When the complex formed by a Ga monovacancy and a P monovacancy in 3C-gallium phosphide (charge -1, spin 1/2, about Cs symmetry, nucleus: Ga with 4 P at 2.36 to 2.38 Å, 3.73 Å from the atom with the most spin, mean of 2 alike) is calculated with r²SCAN on HSE06 geometries (remark: this charge is never the stable one), the atomic spin population (Voronoi partitioning) is 0.008 electrons. We ran ωB97M-V/SMD//B3LYP-D4 with no outer waters on the aqueous conversion of [SnF(OH)3(H2O)2] (octahedral, singlet) to [SnF(OH)3(H2O)] (trigonal bipyramidal, singlet) (balanced by liquid water) (remark: not checked against measurements) and found that its standard Gibbs energy change at 25 °C is 13.4 kJ/mol. We ran CCSD(T)//ωB97X-D3(BJ) on the gas-phase dissociative ionization e⁻ + Se(NH2)(NEtMe) → Se(NEtMe)⁺ + NH2 + 2 e⁻ (remark: not checked against measurements) and found that its thermochemical onset at 0 K is 9.70 eV. When a Ga dangling bond with two As and one O back-bond near the Al2O3/Ga-terminated GaAs(001) interface (0.8 Å into the GaAs from interface 1, the upper cation-terminated (001) face of GaAs against Al2O3, total charge 0, reaction: Ga• + H2O → Ga-OH + H) is calculated with HISS (remark: one path at one site in one model; the released atom ends up bonded, not free; an end point may not be fully relaxed; more than one step, with one saddle converged; not checked against measurements), the energy of the transition state with respect to the neutral dangling bond plus free H2O is 0.48 eV. When SiH4 adsorbed on amorphous HfO2 with 6.7 OH per nm² (coverage 0.84 per nm², intact) is calculated with HSE06-D3//r²SCAN+rVV10 (remark: not checked against measurements; one small patch, and a learned potential made the glass), the adsorption energy, defined as E(adsorbate/surface) − E(surface) − E(free adsorbate) is -0.51 eV. When an M-phase (P21/c) ZrO2 (100) film with 8 layers of metal ions and vacuum on both sides (adsorbate-free) is calculated with HSE06 on r²SCAN+rVV10 geometries (remark: not checked against measurements; the k-mesh can miss a band edge), the VBM depth below the mean vacuum level of the two faces is 8.24 eV, the electron affinity averaged over both surfaces is 3.25 eV and the calculated band gap (counting any surface states) is 4.99 eV. We ran PBEsol on the band of the in-plane vibration of H bonded to three Co (the lower in wavenumber of 2 such; one mode per cell) at the reacting site after the step EtSH → SEt* + H* (EtSH dissociates at a bond to H) on pristine Co(0001) (cell covering 0.8 square nanometres) (remark: not checked against measurements; the product may have lower forms) and found that its per-cell infrared absorption intensity for light polarized normal to the surface is 0.2 km/mol. When a threefold-coordinated Si atom (O_3≡Si•) near the interface of SiO2 on Si(001) (model 2) (2.6 Å into the amorphous SiO2 from interface 1, total charge 0, reaction: Si-H + NH3 → Si-NH2 + H2) is calculated with r²SCAN+rVV10 (remark: one path at one site in one model; not checked against measurements), the energy barrier from the initial state to the transition state is 2.16 eV, the activation energy of the reverse reaction is 2.35 eV and the energy of the final state relative to the initial state is -0.19 eV. When the reaction P(SiH3)3(g) + Cl* → P(SiH3)2* + SiH3Cl(g) (exchange with a surface group; the two bonds swap partners) at a surface Ge atom on chlorine-covered germanium (110) surface (cell cross-section 1.36 nm² parallel to the surface) is calculated with r²SCAN+rVV10 (remark: includes the strain of a crowded layer), the TS distance between the P and Ge atoms that become bonded is 2.48 angstrom, the TS distance between the Si and Cl atoms that become bonded is 2.28 angstrom, the transition-state interatomic distance of the P–Si bond broken in the reaction is 2.58 angstrom, the transition-state interatomic distance of the Ge–Cl bond broken in the reaction is 2.69 angstrom and the lower bound on the TS imaginary frequency is 127 cm⁻¹. We ran LAK on r²SCAN geometries on an O atom (bonded to 2 In and 2 Zn; 2.69 Å from the defect) at interstitial H (charge +1; as a hydroxyl; nearest metals Ga at 2.4 Å, Zn at 2.5 Å, Zn at 2.6 Å, Zn at 2.8 Å and Ga at 2.9 Å) in a-In–Ga–Zn–O with cation ratio In:Ga:Zn = 1:1:2 (remark: such values missed their lab check; a learned potential made the glass) and found that its ¹⁷O NMR quadrupolar coupling parameter C_Q is -1.73 MHz. When AlMe2Cl adsorbate on Si(100)-(2×1) with every dimer atom carrying one Cl (coverage 0.85 per nm², reacted: split into AlCH3Cl2 (with Cl from the surface, unbound) and CH3 (on Si), 1 Al-C bond opened) is calculated with ωB97M-V//r²SCAN+rVV10 (remark: not checked against measurements; counts from the monomer, though the vapour can be largely dimers; other products may be lower), the reactive adsorption energy relative to the gas-phase molecule (negative = exothermic) is -1.28 eV. When an ordered monolayer of the thiol C4H10S (R-SH → RS* + H*, R = butyl, H* on a surface anion) on bare rutile SnO2(110) (4.66 molecules per nm², 2 per cell) is calculated with rev-vdW-DF2 (remark: not checked against measurements; sensitive to the slab's thickness; the slab's gap closes, so charge may pass between its sides), the reaction energy per molecule relative to the uncoated surface and gas-phase molecules (negative = favorable) is -1.57 eV and the reaction energy per unit area relative to the uncoated surface and gas-phase molecules (negative = favorable) is -7.3 eV/nm². We ran r²SCAN on r²SCAN+rVV10 geometries on a surface Si atom (bonded to 4 Ni, and to N of the adsorbate; 0.1 Å above the adsorbate-free surface's top heavy atom) beside adsorbed atomic N on bare NiSi(010), in the setting Pnma, whose b is the shortest axis (coverage 0.89 per nm²) (remark: the thin slab distorts; the surface is metastable, as it has a lower form) and found that its ground-state Bader charge of Si is 1.16 e and its Bader atomic charge q(Si) in the core-hole final state, hole charge counted is 0.53 e. When Si substituting for Se in γ-indium monoselenide (substitutional site 3a, coordination number 3 with In ligands, mean bond length at the site 2.65 Å) is calculated with HSE06 (remark: a further charge may be stable), the maximum stable charge state is 0.00 e and the lowest value of q among the stable charge states is -1 e. We ran PBEsol on rescaled r²SCAN geometries on a free-standing 0.86 nm diameter [110] nanowire of NiAl (Pm-3m) (20 atoms per repeat, as Al10Ni10, 300 K, current along the wire) (remark: not checked against measurements) and found that its ballistic conductance for a Fermi level shift of -0.2 eV is 3.49 G₀, its ballistic conductance for a Fermi level shift of -0.1 eV is 5.21 G₀, its ballistic conductance for a Fermi level shift of +0.1 eV is 5.92 G₀ and its ballistic conductance for a Fermi level shift of +0.2 eV is 7.63 G₀. When a C atom (bonded to 2 H, N and C; one of 4 alike) of intact adsorbed Hf(NEtMe)4 on dehydrated a-SiO2 surface carrying free OH groups (1.4 per nm²) alongside strained, exposed Si atoms (areal coverage of 0.69 per square nanometer) is calculated with PBEsol ΔSCF on r²SCAN+rVV10 geometries (remark: its lab check passed, but had no case like this; one small patch, and a learned potential made the glass; the surface is metastable, as it has a lower form; at best metastable, as a reacted form is lower), the C 1s core-level binding energy (CLBE, from the surface's pre-adsorption vacuum level, aligned to one measured peak) is 291.00 eV. We ran ωB97M-V//ωB97X-D3(BJ) on gaseous NiOI (name: iodooxonickel) and found that its E(anion, optimized) − E(anion, neutral geometry) is -0.03 eV. We ran ωB97M-V//ωB97X-D3(BJ) on the O⁻ + SO dissociation channel of isolated SO2⁻ (remark: not checked against measurements) and found that its fragmentation energy at 0 K is 5.21 eV. We ran r2SCAN on a Ga atom (with a share of the trapped electrons; neighbours O at 1.85, 1.85 and 1.97 Å; nearest metal In at 2.77 Å; 5.24 Å from the defect) at interstitial H (charge -1; as a hydroxyl; nearest metals Ga at 2.4 Å, Zn at 2.6 Å, Ga at 2.6 Å, Ga at 2.6 Å and In at 2.9 Å) in a-In–Ga–Zn–O with cation ratio In:Ga:Zn = 2:1:1 (remark: not checked against measurements; a learned potential made the glass; the structure isn't a minimum in HSE06; metals trap two of the electrons, and in HSE06 such forms are almost never as stable as charge +1; includes a lasting rearrangement of the glass; without the cell's charged background, about 0.2 eV higher per unit of positive charge; with the core hole its sign may differ) and found that its Ga 1s binding energy shift in the initial-state approximation, relative to the Ga mean in the pristine film is 0.34 eV and its change in the atom's initial-state Ga 1s binding energy on introducing the defect is 0.49 eV. When the aqueous conversion of [Zn(C6H5O2)(H2O)4]⁺ (octahedral, singlet, ligand bound by 1 phenolic O and 1 phenolic OH, protonated at coordinated phenolic O) to [Zn(C6H5O2)(H2O)5]⁺ (octahedral, singlet, ligand bound by 1 phenolic O, protonated at phenolic O) (balanced by liquid water; ligand, in any protonation state: catecholate) is calculated with ωB97M-V/SMD//B3LYP-D4 with 12 explicit outer waters and a learned potential's vibrations (remark: not checked against measurements; unsure by about 10 kJ/mol), the standard Gibbs energy change at 25 °C is 26.0 kJ/mol. When a vacancy of O at the 180° domain wall on (010) in polar orthorhombic (Pca21) Hf0.5Zr0.5O2 (with the tetragonal pattern kept and the polar layers in register, cations ordered in planes that alternate along c, at +1% biaxial strain across the polar axis, charge +2, defect at (0.25, 0.75, 0.25) of the non-polar parent's cell, 3-fold O site, one defect per 53 Å² of wall) is calculated with r²SCAN on r²SCAN+rVV10 geometries (remark: not checked against measurements; the periodic cell distorts the wall's potential step; uncorrected for its images' field, which can attract the wall), the energy difference between the two domains (absolute value) is 0.023 eV. When COOH_ad on N-term. ε-TaN(10-11) is calculated with RPBE//rev-vdW-DF2 (remark: the same calculation in rev-vdW-DF2 missed its lab check), the ΔEf (vs. H2O(g), CH4(g), H2(g)) is 0.63 eV. When the removal of NH2 from gaseous WO(NH2) to leave WO is calculated with r²SCAN-D4//ωB97X-D3(BJ) (remark: not checked against measurements; a ground state's spin is unsure), the bond dissociation energy at 0 K is 4.25 eV. We ran r²SCAN+rVV10 on Gd,Sc-codoped polar orthorhombic (Pca2_1) HfO2 with Gd on 3.12% and Sc on 3.12% of the cation sites and compensating vacancies on 1.56% of the O sites (cell relaxed to zero stress, single Hf30GdScO63 SQS, all units switched together through Pbcm, oxygen penetrating the cation planes) (remark: this method missed its lab check; real films switch at far lower fields) and found that its forward-switching intrinsic Ec, from the steepest gradient of the energy–polarization path is 18.3 MV/cm and its intrinsic coercive field from the maximum slope of the switching path, backward is 18.2 MV/cm. We ran r²SCAN with a full core hole on an O atom (neighbours In at 2.07 Å (which has 5 O), In at 2.11 Å (5 O), In at 2.14 Å (6 O)) in In2O3 in the amorphous state (no defects, quench #3, broadening = 1 eV, energy calibrated to expt. ZnO peak) (remark: not checked against measurements; a learned potential made the glass) and found that its O K-edge σ_abs at peak 1 of 3 is 0.86 Mb, its maximum cross-section σ_max of O K-edge absorption peak 2 of 3 is 0.69 Mb and its photoabsorption cross-section σ at the 3rd of 3 O K-edge peaks is 0.73 Mb. We ran r2SCAN on LiTaO3 (lithium tantalate) (R3c) (LiNbO3-type crystal, [-1100] shear loading on (0001), cell otherwise free to relax) (remark: past the first instability in r2SCAN) and found that its minimum eigenvalue of the acoustic tensor at 17.5% shear strain is -17.2 GPa. When monoclinic (P21/c) Hf0.5Zr0.5O2 with Co on 9.38% of the cation sites and compensating vacancies on 4.69% of the O sites (stress-free, one quasi-random Zr15Hf14Co3O61 cell) is calculated with PBEsol (remark: not checked against measurements), the smallest pseudocubic lattice constant is 5.120 angstrom, the intermediate pseudo-cubic cell parameter is 5.139 angstrom and the pseudocubic long-axis length is 5.284 angstrom. We ran HSE06 on r²SCAN+rVV10 geometries on wurtzite Al0.67Sc0.33N doped with 16.7% La on the cation sites (-3% biaxially strained (0001) film, disorder represented by a single Al24Sc16La8N48 SQS, concerted polarization flip through the flat-layered hexagonal structure) and found that its calculated band gap (at the transition state) is 2.93 eV. We ran scalar-relativistic r²SCAN on a free pair of neutral helium and vanadium atoms (lowest-lying state found, classical elastic scattering, repulsive part of the interaction, He initially at rest, vs. V lab kinetic energy) (remark: not checked against measurements) and found that its nuclear stopping power per unit atomic number density at 1373 eV is 229 eV Å², its nuclear stopping power per unit atomic number density at 4118 eV is 319 eV Å², its nuclear stopping power per unit atomic number density at 13727 eV is 404 eV Å² and its nuclear stopping power per unit atomic number density at 41181 eV is 389 eV Å². We ran B2GP-PLYP-D3(BJ)//ωB97X-D3(BJ) on the gas-phase dissociation Al(iPr)Cl → Al(iPr) + Cl (remark: not checked against measurements) and found that its bond dissociation energy at 0 K is 3.69 eV. When Cl substituting for O in rhombohedral barium titanate (R3m) is calculated with r²SCAN with HSE06 band edges (remark: a further charge may be stable; this method missed its lab check), the only stable charge state is 1 e. We ran PBEsol on the (21-34) TB in WC-type MoP (remark: not checked against measurements) and found that its grain-boundary energy, γGB is 1.815 J/m².